Computed values

crystal & space group & functional & result \\
\hline
CsMgF3 & Pm-3m & DD-r2SCANH with spin-orbit coupling & calculated band gap 11.84 eV \\
P$_3$Pd$_5$Tl & Cmcm, orthorhombic & r2SCAN & volume 17.1 Å³ per atom \\